DFT results

* gas-phase reaction TaI5 + SiH4 → TaHI4 + SiH3I: transition-state theory on ωB97M(2)//PBE0-D3(BJ) (remark: not checked against measurements) log10 of the rate per molecule in s⁻¹ under 100 Pa of the co-reactant (200 °C) -4.9, log10 of the rate per molecule in s⁻¹ under 100 Pa of the co-reactant (300 °C) -3.6, log10 of the rate per molecule in s⁻¹ under 100 Pa of the co-reactant (400 °C) -2.6
* the gas-phase reaction SrCp2 + H2O → SrCp(OH) + CpH: transition-state theory on ωB97M(2)//PBE0-D3(BJ) (remark: not checked against measurements; the saddle lies below the separated products; the barrier from the reactants' complex may be much higher) log10 of the rate per molecule in s⁻¹ under 100 Pa of the co-reactant (200 °C) 0.0, log10 of the rate per molecule in s⁻¹ under 100 Pa of the co-reactant (300 °C) 0.6, log10 of the rate per molecule in s⁻¹ under 100 Pa of the co-reactant (400 °C) 1.0